DFT results

We ran PBE0-D3(BJ)//ωB97X-D3(BJ) on the gas-phase dissociative electron attachment e⁻ + MoHF5 → MoHF4 + F⁻ (remark: not checked against measurements) and found that its thermochemical threshold at 0 K is 0.12 eV. When the gas-phase ion-pair formation e⁻ + HfCp2H → HfCp2⁺ + H⁻ + e⁻ is calculated with ωB97M-V//ωB97X-D3(BJ) (remark: not checked against measurements), the thermochemical threshold at 0 K is 7.91 eV.